Computed values

crystal  system  method  remark  result
antiparallel bilayer MgCl2 halfway between the AbC AcB and AbC BaC stackings  sites lettered from the bottom, anions in capitals  optB86b-vdW  not checked against measurements  E − E(AbC AcB) 9.91 meV per unit cell; interlayer separation measured between the facing planes of atoms 3.184 Å
antiparallel bilayer of CdI2-type ZnI2 with its upper layer shifted 5/12 of the cell's long diagonal from AbC CbA stacking  sites lettered from the bottom, anions in capitals, AbC AcB is at 1/3  r2SCAN+rVV10  not checked against measurements  E − E(AbC AcB) 7.49 meV per unit cell; interlayer separation measured between the facing planes of atoms 3.640 Å; electrostatic potential of the top vacuum region relative to the bottom one 1.4 mV
antiparallel bilayer of CdI2-type CaCl2 with its upper layer shifted 5/12 of the cell's long diagonal from AbC CbA stacking  sites lettered from the bottom, anions in capitals, AbC AcB is at 1/3  r2SCAN+rVV10  not checked against measurements  E − E(AbC AcB) 10.08 meV per unit cell; interlayer separation measured between the facing planes of atoms 3.025 Å; electrostatic potential of the top vacuum region relative to the bottom one -42.6 mV
AbC CbA-stacked antiparallel heterobilayer of MgBr2 (top) and HfSe2 (bottom)  sites lettered from the bottom, anions in capitals, strained to a common lattice  HSE06-D3(BJ) on r2SCAN+rVV10 geometries  not checked against measurements; sensitive to the layer spacing, which this method didn't relax  E − E(AbC AcB) 90.32 meV per unit cell
antiparallel bilayer of CdI2-type ZnBr2 on SnSe2 in AbC CbA stacking  sites lettered from the bottom, anions in capitals, strained to a common lattice  HSE06-D3(BJ) on r2SCAN+rVV10 geometries  not checked against measurements; sensitive to the layer spacing, which this method didn't relax  E − E(AbC AcB) 89.54 meV per unit cell
a bilayer of BiTeBr (Br-Bi-Te from the bottom) on BiTeBr (Te-Bi-Br from the bottom) with its upper layer shifted 5/12 of the cell's long diagonal from AbC CbA stacking  sites lettered from the bottom, anions in capitals, AbC AcB is at 1/3  r2SCAN+rVV10  not checked against measurements  E − E(AbC AcB) 11.10 meV per unit cell; interlayer separation measured between the facing planes of atoms 3.072 Å; electrostatic potential of the top vacuum region relative to the bottom one -10.8 mV
HfSSe stacked AbC BaC on a ZrS2 layer, its S side down and Se side up (S-Hf-Se)  sites lettered from the bottom, anions in capitals, strained to a common lattice  DFT (LDA)  not checked against measurements  E − E(AbC AcB) 2.03 meV per unit cell; interlayer separation measured between the facing planes of atoms 2.883 Å; electrostatic potential of the top vacuum region relative to the bottom one -61.7 mV; interlayer shear mode frequency in the rigid-layer approximation 13.6 cm^-1; layer-breathing mode (LBM) frequency for rigid layers 36.1 cm^-1
ZrSSe (S-Zr-Se from the top) on HfSe2 halfway between AbC AcB and AbC BaC stacking  sites lettered from the bottom, anions in capitals, strained to a common lattice  HSE06-D3(BJ) on r2SCAN+rVV10 geometries  not checked against measurements; sensitive to the layer spacing, which this method didn't relax  E − E(AbC AcB) 20.78 meV per unit cell